Simulation summary

O₃ adsorbed on a hydroxylated MgO(111) surface with a bridging OH density of 13.1 nm⁻², coverage 1.09 per nm², intact by r2SCAN+rVV10 (remark: the gap nearly closes, so it's sensitive to the cell and method) => surface distortion energy 0.18 eV, adsorbate distortion energy 0.10 eV, interaction energy between the distorted adsorbate and distorted surface -0.99 eV, adsorption energy contribution from nonlocal vdW correlation -0.11 eV, change in vibrational zero-point energy (ZPE) due to adsorption 0.00 eV, highest harmonic wavenumber of the adsorbate 1089 1/cm
dissociation of adsorbed SiHCl₃ into SiHCl₂* and Cl* on the Ni/Si-terminated (111) surface of NiSi at a Cp precoverage of 1.9 nm⁻², 1.54 nm² cell by harmonic transition-state theory on optB88-vdW//rev-vdW-DF2 (remark: the same calculation in rev-vdW-DF2 missed its lab check on clean surfaces' barriers; the surface itself rearranges; the layer rearranges into a higher form than its reference, and a lower one may exist; a lower path, on which other bonds change too, may exist; the saddle is mainly another motion than the bond's breaking) => log10 kf(200 °C) in s⁻¹ 0.4, log10 kf(300 °C) in s⁻¹ 2.4, log10 kf(400 °C) in s⁻¹ 3.8, 300 °C reverse rate constant per site at unit coverages, log10(k/s⁻¹) -10.7, log10 of the reactive sticking coefficient at 300 °C, neglecting site blocking by the layer -7.9
indium zinc oxide (amorphous, 5 In per 1 Zn), O atom (bonded to 4 In and 1 Zn; 3.44 Å from the defect) at an O vacancy holding one H (charge +1; as H on metal; the missing O was bonded to 2 In and 1 Zn; nearest metals Zn at 1.9 Å, In at 2.2 Å, In at 2.5 Å, Zn at 3.2 Å and In at 3.2 Å) by HSE06 on r2SCAN geometries (remark: such values missed their lab check; a learned potential made the glass) => ¹⁷O quadrupole coupling C_Q (eQV_zz/h) -2.54 MHz
Si diffusion along the Σ11 (113)[1-10] symmetric tilt grain boundary in bcc Mo by PBEsol (remark: the same calculation in r2SCAN missed its lab check) => activation enthalpy of diffusion in the [11̄0] direction, including any defect formation enthalpy 1.85 eV, activation enthalpy of diffusion in the [332̄] direction, including any defect formation enthalpy 3.23 eV, change in diffusion activation energy from bulk to boundary (direction of lowest activation energy) -2.22 eV, Ea,gb(min) − Ea,bulk + ΔE_seg -3.46 eV
gaseous Al(vinyl)3, name: trivinylaluminium by binary-encounter-Bethe (BEB) theory on Hartree-Fock orbitals with an ωB97M-V threshold (remark: not checked against measurements) => total cross section for ionization by electron impact at 12 eV 1.43 Å², total cross section for ionization by electron impact at 15 eV 3.65 Å²
CH₃OH* → CH₃O* + H* on acac-precovered Ru(0001) (2.5 acac/nm²), 1.59 nm² cell, acac: acetylacetonate by rev-vdW-DF2 (remark: this method missed its lab check on clean surfaces' barriers) => energy barrier for the surface reaction from the adsorbed initial state 0.60 eV, reverse reaction barrier with respect to separately adsorbed products 1.06 eV
In-Ga-Zn oxide (amorphous, 1:1:4 metal atomic ratio), O atom (bonded to 4 Zn at 1.89 to 2.06 Å), defect-free, quenched sample 5 by HSE06 on r2SCAN geometries (remark: such values missed their lab check; a learned potential made the glass) => ¹⁷O quadrupole coupling C_Q (eQV_zz/h) 1.13 MHz
alpha-Al2O3 (R-3c), Si on Al's site next to interstitial H, net spin 1 μB at charge +1 and 0 μB at charge 0, in a metastable form at charge 0 by r²SCAN (remark: one charge is never the lowest (negative U); such energies were too low in their lab check) => vertical emission energy for radiative capture of an electron by the defect in charge state +1 1.06 eV, vertical optical ionization energy, electron to the conduction band, initial charge state 0 5.76 eV, vertical emission energy for radiative capture of a hole by the defect in charge state 0 1.39 eV, vertical absorption energy for exciting a valence band electron to the defect at charge +1 6.09 eV
an O vacancy near the interface of HfO2/SiO2 on Si0.75Ge0.25(001) strained to Si, 1.2 Å into the amorphous SiO2 from interface 1, the upper (001) face of Si0.75Ge0.25 against SiO2, total charge 0, reaction: Si-Si + H2O → Si-OH + H-Si by r²SCAN (remark: one path at one site in one model; may include a change elsewhere in the stack; not checked against measurements) => initial-state energy relative to the isolated neutral site and gas-phase H₂O -0.26 eV, apparent activation energy relative to the separated neutral site and gas-phase H₂O 0.36 eV, EFS relative to neutral site + H₂O(g) -2.25 eV
bare monoclinic ZrO2(001), ordered monolayer of the thiol C6H6S (R-SH → RS* + H*, R = phenyl, H* on a surface anion), 2.48 molecules per nm², 2 per cell by r2SCAN+rVV10 on rev-vdW-DF2 geometries (remark: this kind of calculation missed its lab check; such changes were mostly too negative; the surface may rebuild to a lower form) => work function shift relative to the uncoated surface, from the vacuum potential step in the absence of band bending -0.70 eV
dehydrated amorphous SiO₂ with strained, exposed Si sites and 1.4 free OH/nm², C atom (bonded to 3 H and Hf, and to Si of the surface) of intact adsorbed HfCp2Me2, coverage 0.69 per nm² by r2SCAN+rVV10 (remark: one small patch, and a learned potential made the glass; the surface is metastable, as it has a lower form; partly dissociated, with a bond stretched by over 18%; at best metastable, as a reacted form is lower) => d_min(C–H) 1.09 Å, distance from C to its farthest bonded H neighbor 1.11 Å, r(C-Hf) 2.45 Å, C–Si bond length to the surface 1.93 Å, z coordinate relative to the highest non-hydrogen atom of the slab without adsorbate 0.3 Å
RhAl (Pm-3m), Ar trapped at a vacancy of Rh, Ar next to 8 Al and 6 Rh by r²SCAN => ħω_min of the three Ar normal modes (frozen host) 26 meV, ħω_2 of Ar in the frozen host (ω1 ≤ ω2 ≤ ω3) 26 meV, highest vibrational mode energy ħω of Ar (host atoms fixed) 26 meV
Zn diffusion along the coincidence interface of Rh(111) with Al-terminated α-Al2O3(0001), matched at 3:1 surface cells, rotated by 30°, Al2O3 strained by -2.2% and -2.2% by r²SCAN (remark: this method missed its lab check; an idealized interface; the cell's two interfaces act on each other across the thin layer) => activation enthalpy of diffusion in the [1̄01] direction, including any defect formation enthalpy 2.09 eV, activation enthalpy of diffusion in the [12̄1] direction, including any defect formation enthalpy 2.09 eV, change in diffusion activation energy from bulk to boundary (direction of lowest activation energy) -1.39 eV, Ea,gb(min) − Ea,bulk + ΔE_seg -1.68 eV
indium gallium oxide (amorphous, 1 In per 1 Ga), In atom (bonded to 6 O; to 5 O without the defect; 2.64 Å from the defect) at interstitial H (charge -1; as a hydroxyl; nearest metals Ga at 2.6 Å, In at 2.6 Å, In at 2.6 Å, Ga at 3.1 Å and In at 3.2 Å) by r²SCAN (remark: such values missed their lab check, which had only other elements; a learned potential made the glass; it may ionize in a larger cell; metals trap two of the electrons, and in HSE06 such forms are almost never as stable as charge +1; includes a lasting rearrangement of the glass) => ¹¹⁵In quadrupolar coupling constant C_Q 120 MHz, η (EFG) 0.81
In-Ga-Zn oxide (amorphous, 2:1:3 metal atomic ratio), Ga atom (bonded to 4 O; 3.99 Å from the defect) at an O vacancy (charge +2; the missing O was bonded to 3 In and 1 Zn; nearest metals Zn at 2.1 Å, In at 2.2 Å, In at 2.4 Å, In at 2.6 Å and In at 3.5 Å) by r²SCAN (remark: not checked against measurements; a learned potential made the glass; includes a lasting rearrangement of the glass; without the cell's charged background, about 0.2 eV higher per unit of positive charge; with the core hole its sign may differ) => initial-state Ga 1s core-level binding energy shift relative to the Ga average in the defect-free film 0.40 eV, ΔEB(Ga 1s, initial state) with respect to the same site in the defect-free cell 0.20 eV
interstitial O near the interface of HfO2 on Si(001), 0.5 Å into the amorphous HfO2 from interface 1, the upper (001) face of Si against HfO2, bonded to 1 Hf + 2 Si at charge 0, bonded to 1 Hf + 1 Si at charge -2, Fermi level at the VBM of Si, against O2 molecules by r²SCAN (remark: one site in one model; its rebonding leaves an atom further out short of a bond; not converged with the cell's size; not checked against measurements) => ΔEf, charge state -1 -0.97 eV
first transition state in the aqueous oxidation of the Si-H bond of SiH(SiH3)F-H (a cluster model of silicon) by H2O2, 3 further explicit waters, etchant at 1 mol/L, multistep oxidation; at this point: Si-O forms and H transfer by ωB97M-V/SMD//B3LYP-D4 => Wiberg bond index of the Si–H bond to the leaving group 0.89, net atomic charge of the silicon centre from intrinsic atomic orbitals 0.92 e, IAO charge q(H) of the leaving atom -0.19 e, WBI(Si–O, forming) 0.36
indium zinc oxide (amorphous, 2 In per 1 Zn), Zn atom (bonded to 4 O; 3.76 Å from the defect) at interstitial H (charge -1; as H on metal; nearest metals In at 1.8 Å, In at 1.9 Å, Zn at 2.9 Å, In at 3.0 Å and In at 3.2 Å) by r²SCAN (remark: not checked against measurements; a learned potential made the glass; usually not the lowest form at this charge; without the cell's charged background, about 0.2 eV higher per unit of positive charge; with the core hole its sign may differ) => initial-state Zn 1s core-level binding energy shift relative to the Zn average in the defect-free film -0.16 eV, ΔEB(Zn 1s, initial state) with respect to the same site in the defect-free cell 0.03 eV
wurtzite GaN (P63mc), Be on Ga's site next to interstitial F, in its lowest form at each charge by HSE06 (remark: the pair may not be bound; not checked against measurements) => (−/2−) charge transition level above the VBM 2.18 eV, pressure coefficient of ε(-1/-2) − EV 8 meV/GPa, ∂(E_CBM − ε(-1/-2))/∂P 30 meV/GPa
CuAl₂ (copper dialuminide) (No. 140), B atoms dispersed at random in the lattice interstices, 6.2 per 100 lattice sites by r2SCAN on PBEsol geometries (remark: the interstitials may not be on their most stable site) => density of states at the Fermi level 0.27 states/(eV atom)
acid ionization of [Bi(C₂H₈N₂)(H₂O)₅]³⁺ in water to H⁺ and the conjugate base [Bi(C₂H₈N₂)(OH)(H₂O)₄]²⁺, ligand, in any protonation state: ethylenediamine by ωB97M-V/C-PCM//B3LYP-D4 with no outer waters and a literature proton hydration energy (remark: the same calculation in ωB97M-V/SMD missed its lab check) => pK_a at 25 °C -9.0
SnS-type Janus monolayer Si₂SSe having Si–S atoms on the top face and Si–Se atoms on the bottom face, relaxed from a polar start by r2SCAN+rVV10 (remark: not checked against measurements; another form is lower than the polar one) => valence band edge Ev at the zone centre relative to the vacuum above the top surface -5.435 eV, CBM energy at the Y point referenced to the top-surface vacuum level -3.912 eV
aqueous cleavage of the Si-O bond of Si(OH)3-OAs(OH)2 (a cluster model of arsenic-doped oxide) by F⁻ with NH4⁺, 3 further explicit waters, etchant at 1 mol/L, its parts already together, associative path by PBE0-D3(BJ)/SMD//B3LYP-D4 (remark: this method missed its lab check; the change with temperature is unreliable) => log10(k_Eyring/s⁻¹) per bond at 80 °C with 1 mol/L pre-associated etchant 4.5
adsorbate-free β-Si₃N₄(101̄0), surface Si atom (bonded to 3 N, and to Cl of the adsorbate; 0.3 Å above the adsorbate-free surface's top heavy atom) beside intact adsorbed SiH2Cl2, coverage 0.76 per nm² by r2SCAN ΔSCF on r2SCAN+rVV10 geometries (remark: its lab check passed, but had no case like this; at best metastable, as a reacted form is lower) => EB(Si 2p3/2) (adsorbate-free surface E_vac = 0, calibrated to one experimental line) 108.28 eV, Si 2p3/2 binding energy shift relative to the substrate peak 0.89 eV, initial-state Si 2p3/2 chemical shift referenced to the substrate signal 0.87 eV, final-state relaxation term in BE(Si 2p3/2) − BE(substrate Si 2p3/2) 0.02 eV